RbBiO₂ (space group C2/c) / DFT (r2SCAN) / conduction band edge slope dE_c/dT at 300 K with fixed lattice parameters: -0.34 meV/K / fixed-lattice zero-point renormalisation of the conduction band edge: -140 meV / conduction band edge shift at 300 K (fixed lattice): -202 meV